Simulation summary

## ilmenite-type ZnSiO3 (R-3), chromium atom occupying a silicon lattice site, 1 out of 8
r2SCAN meta-GGA results
cell length a: 4.786 Å
unit cell dimension c: 13.78 Å
average nearest-neighbor distance at the 6-coordinate dopant site: 1.911 Å
change in average atomic volume: 1.256 %

## Ta3S2 (I4/mmm)
HSE06+D3(BJ) results
near-Fermi-level density of states (DOS, window half-width ≈ 0.4 eV): 0.388 states/eV per atom

## SrAuBiSe3 (P21/m)
DFT (PBEsol) results
V/N: 25.4 A^3/atom

## ZnSe (R3m), (11-20) surface, 4.0 Å film
r2SCAN meta-GGA results
surface formation energy: 0.33 J/m^2
experiment: ZnSe (F-43m): surface energy = 0.6 J/m² ((110) face, fracture energy, fracture experiments)

## Nb3W (R-3m), neutral tungsten-on-niobium antisite defect, Nb-rich case, periodic cell with 32 atoms
HSE06 hybrid DFT results
remark: doubtful: it includes the strain energy of another functional's geometry
E_f: -0.05 eV

## ordered TaW0.5Mo0.5C2 (P3m1)
MACE-MPA-0 (machine-learned potential) results
remark: without LO-TO splitting
maximum zone-center phonon frequency (no LO-TO splitting): 592 1/cm

## Sc3GeS2 (Immm), (001) surface, 16.7 Å film
r2SCAN meta-GGA results
mean nearest-neighbour distance: 2.622 Å
geometric slab thickness excluding atomic radii: 15.15 Å
smallest interatomic separation: 2.549 Å

## ordered Sr0.5Ca0.5TaNO2 (Pm)
MACE-MPA-0 (machine-learned potential) results
bulk modulus B: 129 GPa

## V4Cr (R-3m), neutral vacancy on the vanadium sublattice (14-fold site), simulation box of 35 atoms
HSE06 hybrid DFT results
near-Fermi-level density of states (DOS, window half-width ≈ 0.4 eV): 0.973 states/eV per atom

## 1T-HfTe2
r²SCAN+rVV10 results
cell length a: 3.972 Å
unit cell dimension c: 6.765 Å
experiment: a = 3.951, c = 6.659 Å (CdI2 type)

## wurtzite-stannite Cu2HgGeS4 (Pmn21), Te substituting for S (site 2 of 3), 1 in 16
r²SCAN+D3(BJ) results
calculated largest energy gap near the Fermi level: 0.307 eV
calculated energy separation between the highest filled and lowest empty states: 0.307 eV
experiment: undoped Cu2HgGeS4 (high-temperature orthorhombic, Pmn21): band gap = 1.6 eV

## CaCu2O3 (Pmmn), chlorine atom occupying an oxygen lattice site (4-fold site), 1 out of 24
HSE06 hybrid DFT results
remark: doubtful: the cells may differ in a second way, such as a distortion that only some of them made, so their differences needn't come from the stated change
near-Fermi-level density of states (DOS, window half-width ≈ 0.4 eV): 0.135 states/eV per atom

## Mg3Cd3Se4Te2 (P1), neutral vacancy on the tellurium sublattice (next to 2 Cd and 2 Mg), 24-atom cell, chemical potentials of the pure elements
PET-OMat-S (machine-learned potential) results
E_f: 2.33 eV

## GaGe2Sb (I-42d)
PET-OMat-S (machine-learned potential) results
remark: without LO-TO splitting
maximum zone-center phonon frequency (no LO-TO splitting): 253 1/cm

## ordered Sn0.5Ge0.5Se, bismuth atom occupying a selenium lattice site (next to 2 Ge and 1 Sn) in a sheet, 1 out of 16
DFT (PBEsol) results
remark: doubtful
WF: 4.15 eV

## ordered Sn0.1875Ge0.4375Si0.375 (Cm), neutral germanium-on-silicon antisite defect (site 6 of 6), 48-atom cell, chemical potentials of the pure elements
HSE06 hybrid DFT results
remark: doubtful: it includes the strain energy of another functional's geometry
E_f: -0.08 eV